- loss of one H from SiHOC(CH$_{3}$)(CHC(CH$_{3}$)(O))* to form SiOC(CH$_{3}$)(CHC(CH$_{3}$)(O))* and H* on ruthenium (0001): harmonic transition-state theory on r²SCAN+rVV10//rev-vdW-DF2 (remark: the same calculation in rev-vdW-DF2 missed its lab check on barriers) log10 k$_{f}$(200 °C) in s⁻¹ 12.1, log10 k$_{f}$(300 °C) in s⁻¹ 12.3, log10 k$_{f}$(400 °C) in s⁻¹ 12.5, lg(k$_{rev}$/s⁻¹) at 300 °C, site-normalised, unit coverages 10.4